Computed values

r2SCAN + SOC predicts that MgZn2S3 in Imm2 has an electronic band gap at the r2SCAN+SOC level of 3.08 eV.

r2SCAN + SOC predicts that KAuTe in Pmma has an electronic band gap at the r2SCAN+SOC level of 0.84 eV.

r2SCAN + SOC gives ScSb3S6 in P21/m an electronic band gap at the r2SCAN+SOC level of 0.97 eV.

r2SCAN + SOC gives C4H4ClN3 in P21/c an electronic band gap at the r2SCAN+SOC level of 3.77 eV.